According to r2SCAN+rVV10, SnCdAg₂Te₄ [I4̄2m, No. 121] has a percentage change in lattice constant a for a volume change of 1% of 0.33 and a percent expansion of the c axis for 1% volume expansion of 0.33. According to r2SCAN+rVV10, CoGeTe3 [R-3] has a Co RMS displacement per axis at 298 K of 0.099 angstrom, a Ge RMS displacement per axis at 298 K of 0.124 angstrom and a Te RMS displacement per axis at 298 K of 0.105 angstrom. According to r2SCAN+SOC, CB electrons in AlCd₂AgTe₄ [I4̄2m, No. 121] has a maximum PF/τ at 900 K with a Seebeck coefficient of at least 100 μV/K in magnitude of 7.0 ×10¹⁰ W/(m K² s). At the DFT (r2SCAN) level, Ag₂B₂SeS₃ [C2, No. 5] shows a B–S nearest-neighbor distance of 1.93 angstrom, a B–Se nearest-neighbor distance of 2.12 angstrom and an Ag–S nearest-neighbor distance of 2.53 angstrom. At the PBEsol+SOC level, Ga₂PtLi [Fm3̄m, No. 225] shows a r.m.s. band velocity at the Fermi level of 1.02 ×10⁶ m/s, a logarithmic average phonon frequency ω_log of 11 meV, a ħω̄_2 of 17 meV, an EPC constant λ × second moment of the phonon energy ⟨ω²⟩ of 130 meV², a phonon energy ħω where cumulative λ(ω) reaches λ/2 of 11 meV and a ħω_max of 46 meV. According to DFT (r2SCAN), ThOS [P4/nmm] has a u_rms of Th along c at 298 K of 0.065 angstrom, a square root of the mean-square displacement (MSD) of Th along an axis normal to c at 298 K of 0.060 angstrom, a u_rms of O along c at 298 K of 0.076 angstrom, a square root of the mean-square displacement (MSD) of O along an axis normal to c at 298 K of 0.073 angstrom, a u_rms of S along c at 298 K of 0.073 angstrom and a square root of the mean-square displacement (MSD) of S along an axis normal to c at 298 K of 0.079 angstrom. At the DFT (r2SCAN) level, cristobalite-type BAsO₄ shows a mass-specific isochoric heat capacity at 298 K of 0.581 kJ/(kg K). At the r2SCAN+rVV10 level, PtTl₂Br₂Cl₄ [I4/mmm, No. 139] (remark: without LO-TO splitting) shows a highest-frequency Γ mode without LO–TO splitting of 339 1/cm. According to r2SCAN+U and HSE06, IrNi₂ZnO₆ [R3, No. 146] (remark: signs depend on the cell's orientation) has a d11 of -5.1 pC/N, a d14 of -2.7 pC/N, a d15 of -25.3 pC/N, a d22 of -10.6 pC/N, a d31 of -2.0 pC/N and a d33 of 0.8 pC/N. According to r2SCAN+rVV10, HgAg₂GeTe₄ [I4̄, No. 82] has a u_rms of Te along c at 298 K of 0.153 angstrom and a square root of the mean-square displacement (MSD) of Te along an axis normal to c at 298 K of 0.147 angstrom. At the DFT (r2SCAN) level, Mn₂YGe₂ [I4/mmm, No. 139] shows a mean linear thermal expansivity at 100 K of 9.1 ×10⁻⁶ K⁻¹, a mean linear thermal expansivity at 200 K of 12.6 ×10⁻⁶ K⁻¹, a mean linear thermal expansivity at 300 K of 13.4 ×10⁻⁶ K⁻¹, a mean linear thermal expansivity at 400 K of 13.7 ×10⁻⁶ K⁻¹, a mean linear thermal expansivity at 500 K of 13.8 ×10⁻⁶ K⁻¹ and a mean linear thermal expansivity at 700 K of 13.9 ×10⁻⁶ K⁻¹. At the DFT (r2SCAN) level, InBiCa₂O₆ [P2₁/c, No. 14] shows an rms displacement of Ca along the a axis at 298 K of 0.086 angstrom, a square root of the b-axis mean-square displacement of Ca at 298 K of 0.079 angstrom, a u_rms of Ca along c at 298 K of 0.096 angstrom, an rms displacement of Bi along the a axis at 298 K of 0.060 angstrom, a square root of the b-axis mean-square displacement of Bi at 298 K of 0.056 angstrom and a u_rms of Bi along c at 298 K of 0.059 angstrom. At the r2SCAN+rVV10 and r2SCAN level, AuAsSe [Pca2₁, No. 29] (remark: signs depend on the cell's orientation) shows a d15 of 1.4 pC/N, a d24 of 4.3 pC/N, a d31 of -6.5 pC/N, a d32 of 1.1 pC/N and a d33 of 3.0 pC/N. According to r2SCAN+U, CoGaB₂O₆ [R3̄, No. 148] has a mass-specific isochoric heat capacity at 298 K of 0.589 kJ/(kg K). According to hybrid DFT (HSE06), CuLuO₂ [R3̄m, No. 166] has an electronic dielectric constant of 4.19, a real part of the refractive index of 2.05, a birefringence δ of 0.150, a sub-gap reflectivity R of 0.118 and an αel of 7.12 Å³ per formula unit. At the r2SCAN+rVV10 level, AlPSe [C2/m, No. 12] (temp. 300 K) shows a median phonon group velocity (heat-carrying modes, minimum-κ direction) of 1.2 km s⁻¹ and a τ_median of heat carriers along the axis of smallest κ of 30 ps. According to DFT (r2SCAN), Hf₄CaSr₃O₁₂ [Pm, No. 6] (remark: signs depend on the cell's orientation) has a lattice contribution to the linear electro-optic coefficient r11 of -0.88 pm/V, a lattice contribution to the linear electro-optic coefficient r62 of 0.59 pm/V, a lattice contribution to the linear electro-optic coefficient r42 of -0.55 pm/V, a lattice contribution to the linear electro-optic coefficient r31 of 0.29 pm/V, a lattice contribution to the linear electro-optic coefficient r53 of 0.27 pm/V and a lattice contribution to the linear electro-optic coefficient r13 of -0.28 pm/V. At the r2SCAN+SOC level, electrons in LiSr2Si3 [Fddd] (remark: The undoped crystal's own electrons and holes change the coefficient by 10 μV/K or more up to 10²⁰ per cm³ at 300 K, up to 10²⁰ at 600 K and up to 10²¹ at 900 K, and the second set's often at heavier doping and lower temperature too. Those values, of which some even have their sign reversed, hang on the gap, and on giving electrons and holes the same relaxation time. r2SCAN usually makes a gap too narrow. HSE06 gives these bands no gap) shows a maximum PF/τ at 300 K with a Seebeck coefficient of at least 100 μV/K in magnitude of 12 ×10¹⁰ W/(m K² s). At the DFT (r2SCAN) level, Cu₂LaF₆ [C2/m, No. 12] shows an average phonon frequency ⟨ω⟩ of 207 1/cm, a Debye temperature θD from the average phonon frequency of 397 K, a maximum phonon gap width Δω_max of 13 1/cm, a zero-point energy of 38.5 meV per atom and a mass-specific isochoric heat capacity at 298 K of 0.534 kJ/(kg K). At the PBEsol+SOC level, SnPdMg [F4̄3m, No. 216] shows an intraband plasma frequency Ωp of 7.4 eV, a r.m.s. band velocity at the Fermi level of 1.00 ×10⁶ m/s, a N(EF) for both spins of 0.43 per eV per atom, an electron-phonon coupling strength of 0.32, a transport electron-phonon coupling constant of 0.31 and an energy below which phonons contribute 50% of the transport coupling constant λtr of 14 meV. At the r2SCAN and r2SCAN+rVV10 level, Al₂Se₂S [Imm2, No. 44] (remark: signs depend on the cell's orientation) shows a lattice contribution to the linear electro-optic coefficient r51 of 1.00 pm/V, a lattice contribution to the linear electro-optic coefficient r23 of 0.01 pm/V, a lattice contribution to the linear electro-optic coefficient r42 of 0.10 pm/V, a lattice contribution to the linear electro-optic coefficient r13 of -0.19 pm/V and a lattice contribution to the linear electro-optic coefficient r33 of -0.21 pm/V. According to r2SCAN+rVV10, cinnabar-type HgSe [P3₂21, No. 154] has a mean onsite force constant of the mercury atoms of 95 N/m and a mean onsite force constant of the selenium atoms of 109 N/m. According to DFT (PBEsol), CaCu5-type Cu₅Eu has a 300 K current-weighted mean free path of conduction electrons of 11 nm and a spin polarisation of the current towards the majority spin of 8 %. At the DFT (r2SCAN) level, Ti₄ZrPb₅O₁₅ [Cmm2, No. 35] shows a maximum thickness-shear electromechanical coupling coefficient k² of 29.4 %, a largest effective transverse piezoelectric coefficient of a clamped film of 3.07 C/m2 and a highest figure of merit for piezoelectric energy harvesting of 21.2 GPa. According to r2SCAN+U, Fe₄Sr₄O₁₁ [Cmmm, No. 65] has an rms displacement of Sr along the a axis at 298 K of 0.087 angstrom, a square root of the b-axis mean-square displacement of Sr at 298 K of 0.076 angstrom, a u_rms of Sr along c at 298 K of 0.079 angstrom, an rms displacement of Fe along the a axis at 298 K of 0.058 angstrom, a square root of the b-axis mean-square displacement of Fe at 298 K of 0.061 angstrom and a u_rms of Fe along c at 298 K of 0.061 angstrom. At the r2SCAN+SOC level, valence-band holes in Ag₂SiTe₂Se [Cmc2₁, No. 36] (remark: The undoped crystal's own electrons and holes change the coefficient by 10 μV/K or more up to 10¹⁸ per cm³ at 600 K and up to 10¹⁹ at 900 K, and the second set's often at heavier doping and lower temperature too. Those values hang on the gap, and on giving electrons and holes the same relaxation time. r2SCAN usually makes a gap too narrow. HSE06 gives these bands a gap of 1.03 eV) shows a Seebeck coefficient α for a doping density of 1e+18/cm³ at 900 K of 33 μV/K, a Seebeck coefficient α for a doping density of 1e+19/cm³ at 900 K of 424 μV/K, a Seebeck coefficient α for a doping density of 1e+20/cm³ at 900 K of 270 μV/K and a Seebeck coefficient α for a doping density of 1e+21/cm³ at 900 K of 115 μV/K. According to DFT (r2SCAN), Y₃O₂F₅ [Pnma, No. 62] has an rms displacement of F along the a axis at 298 K of 0.105 angstrom, a square root of the b-axis mean-square displacement of F at 298 K of 0.112 angstrom and a u_rms of F along c at 298 K of 0.100 angstrom. According to r2SCAN+SOC, Sr2Ca2Bi2S [I4/mmm] (remark: The undoped crystal's own electrons and holes change the coefficient by 10 μV/K or more up to 10¹⁸ per cm³ at 900 K, and the second set's often at heavier doping and lower temperature too. Those values hang on the gap, and on giving electrons and holes the same relaxation time. r2SCAN usually makes a gap too narrow) has a ni at 300 K of 1.4e+13 cm⁻³, a ni at 600 K of 3e+16 cm⁻³ and a ni at 900 K of 5.9e+17 cm⁻³. At the r2SCAN+rVV10 level, SnAuAgBaSe₄ [C2, No. 5] (temp. 300 K) shows a κ_lat of 0.66 W/(m·K), an isotopically pure κph of 0.66 W/(m·K), a lattice thermal conductivity κL for 100 nm grains of 0.52 W/(m·K), a phonon thermal diffusivity Dph of 0.47 mm²/s, an isochoric heat capacity per unit volume of 1.41 MJ/(m³ K) and an anharmonic linewidth/frequency (heat-capacity-weighted, %) of 4.7. According to DFT (r2SCAN), Cu₂SiSe₃ [Cmc2₁, No. 36] has a maximum e33 over all directions of 0.21 C/m2, a largest longitudinal piezoelectric charge coefficient of 1.6 pC/N, a largest shear component of the piezoelectric strain tensor of 3.0 pC/N, an unsigned hydrostatic piezo coefficient dh of 1.2 pC/N, a maximum longitudinal piezoelectric voltage coefficient of 14.0 mV m/N and a maximum thickness-mode electromechanical coupling coefficient k_t² of 0.3 %. At the r2SCAN+U and HSE06 level, VFeSbO₆ [P4₂nm, No. 102] (remark: signs depend on the cell's orientation) shows a d15 of 0.2 pC/N, a d31 of 0.2 pC/N and a d33 of 0.7 pC/N. As measured, Ni3(PO4)2·8H2O (C2/m) has a refractive index of 1.632 (arupite, at 589 nm, least principal value). According to hybrid DFT (HSE06), Ni₃(PO₄)₂·8H₂O [C2/m, No. 12] has an electronic dielectric constant of 2.67, a real part of the refractive index of 1.64, a birefringence δ of 0.054, a sub-gap reflectivity R of 0.058 and an αel of 24.3 Å³ per formula unit.